DFT results

Within rev-vdW-DF2, an ordered monolayer of the alcohol C12H26O (R-OH → RO* + H*, R = dodecyl, H* on a surface anion) on clean α-Al2O3(0001) surface (remark: this kind of calculation missed its lab check) is found to have a grafting density giving the lowest per-molecule energy (of 2.56, 3.41 and 5.11) of 3.41 molecules/nm².
Within PBE0-D3(BJ)//ωB97X-D3(BJ), the gas-phase abstraction SiH4 + Br → SiH3 + HBr is found to have a ΔH_rxn at 298 K of 8.6 kJ/mol.
the aqueous reaction Si(OH)3-NHSi(OH)3 + F⁻ (Si–N cleavage, SiN_x cluster model) (associative pathway, 3 additional explicit waters, etchant concentration 1 mol/L) was studied in ωB97M-V/SMD//B3LYP-D4 (remark: this method missed its lab check), where its electronic energy of the product complex relative to the isolated reactants equals -91.4 kJ/mol.
transfer of one Cl atom from adsorbed cyclo[C(CH2CH3)(SiCl2)CHCHCHCH] to the surface, giving cyclo[C(CH2CH3)(SiCl)CHCHCHCH]*, on the silicon-terminated (111) facet of CoSi2 was studied in r2SCAN+rVV10//rev-vdW-DF2 (remark: not checked against measurements), where its ΔEr (each adsorbed species calculated separately) equals 0.07 eV.
Within DD-RSH-CAM, Ti on a lattice site (TiC) in cubic C (space group Fd-3m) (remark: less sure for a partly filled d or f shell; this method missed its lab check) is found to have a charge-state transition level (+/0) referenced to the VBM of 0.20 eV, a charge-state transition level (+/0) under the CBM of 5.35 eV, a charge-state transition level (0/−) referenced to the VBM of 4.27 eV and a charge-state transition level (0/−) under the CBM of 1.29 eV.
Ca+Ta co-substituted AlN in the zinc blende structure (cation site fractions: Ca 4.17%, Ta 2.08%) (fully relaxed, single Al45Ca2TaN48 SQS) was studied in GGA-PBEsol (remark: not checked against measurements), where its a-axis lattice constant equals 4.421 angstrom.
Within GGA-PBEsol, the band of the symmetric Si-Cl stretch of Cl bonded to Si (mixed with the skeletal bend at SiH bonded to two Cl and O; one mode per cell) at the reacting site before the step O-SiHCl2* + H2O → O-SiHCl(OH)* + HCl (earlier: SiHCl3 binds at O-H and loses Cl as HCl) on a-SiO2 terminated by OH at an areal density of 4.1 nm⁻² (1.5 nm² supercell) (remark: not checked against measurements; one small patch, and a learned potential made the glass; less sure, as it couples to atoms that were held; rough, from few k-points) is found to have an integrated IR absorption intensity per cell, summed over both in-plane polarisations of 100 km/mol.
The step edge parallel to [1-11] between (110) terraces of WSi2 (C11b structure, unreconstructed, one layer high, from the vicinal (2 1 -1) surface with terraces 5.9 Å wide, second lowest-energy edge termination in PBEsol at midway chemical potentials, whose least coordinated atom is Si with 5 neighbours, with 1 more Si atom per period than the crystal and its terraces would have) was studied in r2SCAN+rVV10 on rescaled PBEsol geometries (remark: this method missed its lab check), where its ledge energy per edge period with μ at the mean of its pure-element bounds equals 604 meV, its ledge energy per unit length at the centre of the chemical potential window set by the pure elements equals 134.0 meV/Å, its step formation energy per period in the W-rich limit (μ_W of pure W) equals 851 meV and its step formation energy per period in the Si-rich limit (μ_Si of pure Si) equals 358 meV.